DFT results

crystal  symmetry  method  remark  incompressibility [GPa]
tetragonal Zn₂HgBeS₄  #121  PET-OMat-S (machine-learned potential)  -  69
Sr4PbO5  I4  SevenNet-l3i5 (machine-learned potential)  -  76
rhombohedral Ga₂In₃P₃Sb₂  #160  DFT-PBEsol  -  57
tetragonal PbMgP₂  #122  GAM  -  48
orthorhombic Ir₅Ti  #65  DFT-PBEsol  -  343
monoclinic GaNi₄Nb  #12  DFT-HSE06  doubtful: it relaxed to a cell whose proportions differ from the given one's by over 8%  194
rhombohedral ZnCdMg₂Se₄  #160  DFT-PBEsol  -  52
Cd5HgTe6  P3m1  PET-MAD-S 1.6 (machine-learned potential)  -  38
ZrVSb  I4/mmm  DFT-HSE06  -  142
tetragonal AuSc₂O₂  #139  MACE-MPA-0 (machine-learned potential)  doubtful: it relaxed to a cell whose proportions differ from the given one's by over 8%  75
trigonal PdBaAsO₆  #149  SevenNet-0 (machine-learned potential)  -  89
MgTiZnPt  F-43m  MACE-MPA-0 (machine-learned potential)  -  121
triclinic Ga₃Tl₃SeS₂Te₃  #1  MACE-MPA-0+D3(BJ) (machine-learned potential)  -  28
trigonal Re₂W₂S₇Se  #156  rVV10  -  49
orthorhombic Al₄RuTi  #38  SevenNet-l3i5 (machine-learned potential)  -  116
tetragonal NbTa₂V₃C₆  #99  DFT-PBEsol  -  319